Simulation summary

Q: What does r2SCAN+rVV10 give for one He atom in amorphous CaMgSi2O6 (at one cell's bottleneck, in a ring of 1 Ca, 2 Mg, 3 Si and 6 O atoms, centred 1.65 Å from the nearest atom of the undisturbed glass, closest contact He to Ca 2.12 Å) (remark: not checked against measurements; a learned potential made the glass; bonds of the glass change)?
A: The bottleneck energy of the easiest permeation path through the glass, relative to the permeant in vacuum is 0.83 eV, the overall diffusion barrier along the optimal minimum-energy path (MEP) through the glass, referenced to the lowest-energy site is 0.81 eV and the change in the permeation barrier due to zero-point motion is 0.07 eV.

Q: What does PBE0-D3(BJ) on r2SCAN+rVV10 geometries give for one NH3 molecule in borophosphosilicate glass with a 3:2:14 molar ratio of boron to phosphorus to silicon (model composition Si28B6P4O75) (at one cell's bottleneck, in a ring of 9 Si, 1 B, 2 P and 12 O atoms, centred 2.25 Å from the nearest atom of the undisturbed glass, closest contact H to O 2.10 Å) (remark: not checked against measurements; the glass is a bond-switching model; the barrier is only a lower bound for its path; a lower path may be missing)?
A: The bottleneck energy of the easiest permeation path through the glass, relative to the permeant in vacuum is 0.16 eV and the overall diffusion barrier along the optimal minimum-energy path (MEP) through the glass, referenced to the lowest-energy site is 1.67 eV.

Q: What does PBE0-D3(BJ) on r2SCAN+rVV10 geometries give for one Ar atom in amorphous Hf2Si2O5N2 (at one cell's bottleneck, in a ring of 2 Hf, 4 Si, 2 N and 4 O atoms, centred 1.83 Å from the nearest atom of the undisturbed glass, closest contact Ar to O 2.43 Å) (remark: not checked against measurements; a learned potential made the glass)?
A: The bottleneck energy of the easiest permeation path through the glass, relative to the permeant in vacuum is 2.98 eV and the overall diffusion barrier along the optimal minimum-energy path (MEP) through the glass, referenced to the lowest-energy site is 2.86 eV.

Q: What does r2SCAN+rVV10 give for one N2 molecule in As2Se3 (amorphous) (remark: not checked against measurements; a learned potential made the glass; in some cells one of the path's saddles is unconfirmed, so the barrier may be too low, or a lower path may be missing, or the top is approximate, as no saddle converged, or what the saddle joins is unconfirmed, or the barrier is only a lower bound for its path)?
A: The overall permeation barrier along the optimal minimum-energy path (MEP) through the glass, referenced to the isolated gas species (5-cell median) is 0.95 eV, the zero-point-corrected permeation barrier (maximum along the most favorable pathway through the glass, referenced to the isolated gas-phase species, median of 5 simulation cells) is 0.99 eV, the activation energy for diffusion, from the most stable site to the top of the easiest path through the glass (median of 5 cells) is 1.01 eV and the zero-point-corrected migration barrier (maximum along the most favorable pathway through the glass, referenced to the deepest site, median of 5 simulation cells) is 1.01 eV.

Task: estimate the r2SCAN on r2SCAN+rVV10 geometries result for one H2 molecule in WO3 (amorphous) (diffusion bottleneck in a single cell, its center 3.05 Å from the closest atom of the guest-free glass, closest contact d(H–O) = 3.07 Å) (remark: not checked against measurements; a learned potential made the glass; its cells are open ones, with large voids; a lower path may be missing; the top is approximate, as no saddle converged).
Answer: bottleneck energy of the easiest permeation path through the glass, relative to the permeant in vacuum -0.01 eV

Q: What does r2SCAN+rVV10 give for one He atom in amorphous Y2Si2O7 (at one cell's bottleneck, in a ring of 3 Y and 3 O atoms, centred 1.88 Å from the nearest atom of the undisturbed glass, closest contact He to O 2.09 Å) (remark: not checked against measurements; a learned potential made the glass; bonds of the glass change)?
A: The bottleneck energy of the easiest permeation path through the glass, relative to the permeant in vacuum is 1.22 eV, the overall diffusion barrier along the optimal minimum-energy path (MEP) through the glass, referenced to the lowest-energy site is 1.18 eV and the change in the permeation barrier due to zero-point motion is 0.08 eV.

Q: What does rev-vdW-DF2 on r2SCAN+rVV10 geometries give for one H2 molecule in ZrSiO4 (amorphous) (at one cell's bottleneck, in a ring of 5 Zr, 2 Si and 7 O atoms, centred 1.37 Å from the nearest atom of the undisturbed glass, closest contact H to O 1.92 Å) (remark: not checked against measurements; a learned potential made the glass; bonds of the glass change)?
A: The bottleneck energy of the easiest permeation path through the glass, relative to the permeant in vacuum is 0.96 eV and the overall diffusion barrier along the optimal minimum-energy path (MEP) through the glass, referenced to the lowest-energy site is 1.09 eV.

Q: What does rev-vdW-DF2 on r2SCAN+rVV10 geometries give for one CO molecule in GeS2 (amorphous) (remark: not checked against measurements; a learned potential made the glass; in some cells the barrier is only a lower bound for its path, or one of the path's saddles is unconfirmed, so the barrier may be too low)?
A: The overall permeation barrier along the optimal minimum-energy path (MEP) through the glass, referenced to the isolated gas species (5-cell median) is 0.47 eV and the activation energy for diffusion, from the most stable site to the top of the easiest path through the glass (median of 5 cells) is 0.72 eV.

Q: What does r2SCAN+rVV10 give for one Ar atom in non-crystalline SiOₓ of composition x = 1.5 (Si44O66 cell) (at one cell's bottleneck, in a ring of 10 Si and 9 O atoms, centred 2.53 Å from the nearest atom of the undisturbed glass, closest contact Ar to O 2.73 Å) (remark: not checked against measurements; the glass is a bond-switching model)?
A: The bottleneck energy of the easiest permeation path through the glass, relative to the permeant in vacuum is 0.28 eV, the overall diffusion barrier along the optimal minimum-energy path (MEP) through the glass, referenced to the lowest-energy site is 0.52 eV and the change in the permeation barrier due to zero-point motion is 0.02 eV.

Task: estimate the rev-vdW-DF2 on r2SCAN+rVV10 geometries result for one Kr atom in Zr2Al2O7 (amorphous) (diffusion bottleneck in a single cell, its center 0.89 Å from the closest atom of the guest-free glass, closest contact d(Kr–O) = 2.59 Å) (remark: not checked against measurements; a learned potential made the glass; bonds of the glass change; the gas only turns or shifts at the saddle; a lower path may be missing).
Answer: bottleneck energy of the easiest permeation path through the glass, relative to the permeant in vacuum 6.56 eV and overall diffusion barrier along the optimal minimum-energy path (MEP) through the glass, referenced to the lowest-energy site 2.86 eV

Task: estimate the r2SCAN on r2SCAN+rVV10 geometries result for one N2 molecule in Ga2O3 (amorphous) (at one cell's bottleneck, in a ring of 6 Ga and 6 O atoms, centred 1.78 Å from the nearest atom of the undisturbed glass, closest contact N to O 2.30 Å) (remark: not checked against measurements; a learned potential made the glass; bonds of the glass change; for the intact gas, which may also react with the glass; one of the path's saddles is unconfirmed, so the barrier may be too low; a lower path may be missing).
Answer: bottleneck energy of the easiest permeation path through the glass, relative to the permeant in vacuum 4.45 eV and overall diffusion barrier along the optimal minimum-energy path (MEP) through the glass, referenced to the lowest-energy site 3.93 eV

Task: estimate the PBE0-D3(BJ) on r2SCAN+rVV10 geometries result for one NO molecule in phosphosilicate glass with one P to eight Si (modelled as Si32P4O74) (at one cell's bottleneck, in a ring of 6 Si, 2 P and 8 O atoms, centred 1.5 Å from the nearest atom of the undisturbed glass, closest contact N to O 2.16 Å) (remark: not checked against measurements; the glass is a bond-switching model; the search can miss sites where the gas takes an electron or reacts).
Answer: bottleneck energy of the easiest permeation path through the glass, relative to the permeant in vacuum 1.01 eV and overall diffusion barrier along the optimal minimum-energy path (MEP) through the glass, referenced to the lowest-energy site 1.24 eV

Task: estimate the r2SCAN+rVV10 result for one Ar atom in La2Si2O7 (amorphous) (diffusion bottleneck in a single cell, its center 1.72 Å from the closest atom of the guest-free glass, closest contact d(Ar–O) = 2.69 Å) (remark: not checked against measurements; a learned potential made the glass; bonds of the glass change; what the saddle joins is unconfirmed; the top is approximate, as no saddle converged).
Answer: bottleneck energy of the easiest permeation path through the glass, relative to the permeant in vacuum 2.73 eV, overall diffusion barrier along the optimal minimum-energy path (MEP) through the glass, referenced to the lowest-energy site 2.88 eV and change in the permeation barrier due to zero-point motion 0.03 eV

Task: estimate the r2SCAN+rVV10 result for one N2 molecule in Na2Si2O5 (amorphous) (diffusion bottleneck in a single cell, its center 0.74 Å from the closest atom of the guest-free glass, closest contact d(N–Na) = 2.34 Å) (remark: not checked against measurements; a learned potential made the glass; bonds of the glass change; what the saddle joins is unconfirmed; the barrier is only a lower bound for its path; one of the path's saddles is unconfirmed, so the barrier may be too low; a lower path may be missing).
Answer: bottleneck energy of the easiest permeation path through the glass, relative to the permeant in vacuum 1.13 eV, overall diffusion barrier along the optimal minimum-energy path (MEP) through the glass, referenced to the lowest-energy site 1.23 eV and change in the permeation barrier due to zero-point motion 0.05 eV

Task: estimate the r2SCAN on r2SCAN+rVV10 geometries result for one N2 molecule in LaAlO3 (amorphous) (diffusion bottleneck in a single cell, its center 1.47 Å from the closest atom of the guest-free glass, closest contact d(N–O) = 2.46 Å) (remark: not checked against measurements; a learned potential made the glass; bonds of the glass change; the gas only turns or shifts at the saddle; one of the path's saddles is unconfirmed, so the barrier may be too low; a lower path may be missing).
Answer: bottleneck energy of the easiest permeation path through the glass, relative to the permeant in vacuum 3.23 eV and overall diffusion barrier along the optimal minimum-energy path (MEP) through the glass, referenced to the lowest-energy site 2.33 eV

Task: estimate the r2SCAN on r2SCAN+rVV10 geometries result for one CO2 molecule in a-C:H with 36 at.% H (modeled as C96H54) (at one cell's bottleneck, in a ring of 23 C atoms, centred 1.52 Å from the nearest atom of the undisturbed glass, closest contact O to H 1.83 Å) (remark: not checked against measurements; the glass is a bond-switching model; for the intact gas, which may also react with the glass).
Answer: bottleneck energy of the easiest permeation path through the glass, relative to the permeant in vacuum 2.38 eV and overall diffusion barrier along the optimal minimum-energy path (MEP) through the glass, referenced to the lowest-energy site 1.84 eV

Task: estimate the PBE0-D3(BJ) on r2SCAN+rVV10 geometries result for one H2O molecule in MgAl2O4 (amorphous) (diffusion bottleneck in a single cell, its center 1.65 Å from the closest atom of the guest-free glass, closest contact d(H–O) = 1.27 Å) (remark: not checked against measurements; a learned potential made the glass; bonds of the glass change; for the intact gas, which may also react with the glass; the gas reacts beyond the saddle).
Answer: bottleneck energy of the easiest permeation path through the glass, relative to the permeant in vacuum 1.92 eV and overall diffusion barrier along the optimal minimum-energy path (MEP) through the glass, referenced to the lowest-energy site 2.36 eV

Task: estimate the rev-vdW-DF2 on r2SCAN+rVV10 geometries result for one HF molecule in SiO2 (amorphous) (at one cell's bottleneck, in a ring of 9 Si and 9 O atoms, centred 2.34 Å from the nearest atom of the undisturbed glass, closest contact H to O 1.68 Å) (remark: not checked against measurements; a learned potential made the glass).
Answer: bottleneck energy of the easiest permeation path through the glass, relative to the permeant in vacuum 0.11 eV and overall diffusion barrier along the optimal minimum-energy path (MEP) through the glass, referenced to the lowest-energy site 0.50 eV

Task: estimate the r2SCAN on r2SCAN+rVV10 geometries result for one HCl molecule in amorphous Si36F8O68 representing fluorosilicate glass (SiOF) with 7 at.% F (at one cell's bottleneck, in a ring of 10 Si and 10 O atoms, centred 1.74 Å from the nearest atom of the undisturbed glass, closest contact H to O 1.82 Å) (remark: not checked against measurements; the glass is a bond-switching model).
Answer: bottleneck energy of the easiest permeation path through the glass, relative to the permeant in vacuum 1.28 eV and overall diffusion barrier along the optimal minimum-energy path (MEP) through the glass, referenced to the lowest-energy site 1.44 eV

Q: What does rev-vdW-DF2 on r2SCAN+rVV10 geometries give for one Ne atom in SnO2 (amorphous) (at one cell's bottleneck, in a ring of 5 Sn and 5 O atoms, centred 1.64 Å from the nearest atom of the undisturbed glass, closest contact Ne to O 2.19 Å) (remark: not checked against measurements; a learned potential made the glass)?
A: The bottleneck energy of the easiest permeation path through the glass, relative to the permeant in vacuum is 2.95 eV and the overall diffusion barrier along the optimal minimum-energy path (MEP) through the glass, referenced to the lowest-energy site is 2.23 eV.

Task: estimate the rev-vdW-DF2 on r2SCAN+rVV10 geometries result for one Kr atom in Ta2O5 (amorphous) (at one cell's bottleneck, in a ring of 6 Ta and 6 O atoms, centred 1.27 Å from the nearest atom of the undisturbed glass, closest contact Kr to O 2.65 Å) (remark: not checked against measurements; a learned potential made the glass; bonds of the glass change).
Answer: bottleneck energy of the easiest permeation path through the glass, relative to the permeant in vacuum 3.82 eV and overall diffusion barrier along the optimal minimum-energy path (MEP) through the glass, referenced to the lowest-energy site 4.10 eV

Q: What does r2SCAN on r2SCAN+rVV10 geometries give for one triplet O2 molecule in TiSi2O6 (amorphous) (at one cell's bottleneck, in a ring of 1 Ti, 7 Si and 8 O atoms, centred 1.69 Å from the nearest atom of the undisturbed glass, closest contact O to O 2.51 Å) (remark: not checked against measurements; a learned potential made the glass; the search can miss sites where the gas takes an electron or reacts)?
A: The bottleneck energy of the easiest permeation path through the glass, relative to the permeant in vacuum is 0.85 eV and the overall diffusion barrier along the optimal minimum-energy path (MEP) through the glass, referenced to the lowest-energy site is 0.96 eV.